{"compound": "CuSn3O4", "space_group": "P4mm", "system": "+2% biaxial strain in the (001) plane", "method": "r²SCAN+rVV10", "density of states within about 0.4 eV of the Fermi level [states/eV per atom]": 0.229, "energy relative to the unstrained cell [meV/atom]": 8.209, "mean in-plane stress, positive in tension [GPa]": 4.034}
{"compound": "Au2CuAlTe4", "space_group": "Aem2", "system": "at 1 GPa", "method": "rMS-RPBEl", "density of states within about 0.4 eV of the Fermi level [states/eV per atom]": 0.511}
{"compound": "Fe3N2", "space_group": "#139", "system": "ferromagnetic (100) planes stacked antiferromagnetically", "method": "MS-B86bl", "density of states within about 0.4 eV of the Fermi level [states/eV per atom]": 0.829, "largest spin moment on one atom [μB]": 2.629, "energy relative to the ferromagnetic start [meV per Fe atom]": 2.11}
{"compound": "Ti3VC2P2", "space_group": "P-3m1", "system": "+3.6% uniaxial strain along [0001], other dimensions held", "method": "r2SCAN meta-GGA", "density of states within about 0.4 eV of the Fermi level [states/eV per atom]": 0.455, "energy relative to the unstrained cell [meV/atom]": 18.20, "uniaxial stress, positive in tension [GPa]": 12.81}
{"compound": "TiVRh", "space_group": "P2/c", "system": "at 10 GPa", "method": "DFT (PBEsol)", "density of states within about 0.4 eV of the Fermi level [states/eV per atom]": 0.981}
{"compound": "Hf3Ta2WN6", "space_group": "#156", "method": "DFT (PBEsol)", "density of states within about 0.4 eV of the Fermi level [states/eV per atom]": 0.324}
{"compound": "TaTi2", "space_group": "#194", "method": "DFT (PBEsol)", "density of states within about 0.4 eV of the Fermi level [states/eV per atom]": 1.674}
{"compound": "Y6N5F", "space_group": "#12", "method": "DFT (PBEsol)", "density of states within about 0.4 eV of the Fermi level [states/eV per atom]": 0.202}